Calculated properties

DFT (r2SCAN) predicts that F replacing O (F_O) in thenardite (anhydrous sodium sulfate) (#70) (site fraction 1/16) has a theoretical widest band gap in the vicinity of the Fermi level of 3.033 eV. DFT-PBE predicts that tetragonal lead titanium oxide (#99) has a theoretical widest band gap in the vicinity of the Fermi level of 1.464 eV and a theoretical occupied-unoccupied gap of 1.464 eV.